intermediate in the aqueous cleavage of the Si-N bond of Si(OSiH3)2(NH2)-NHSiH3 (a cluster model of silicon oxynitride) by OH⁻ with N(CH3)4⁺, 3 further explicit waters, etchant at 1 mol/L, its parts already together, associative path; at this point: adduct by B3LYP-D4/C-PCM → silicon–nitrogen separation along the bond to the leaving group 1.741 Å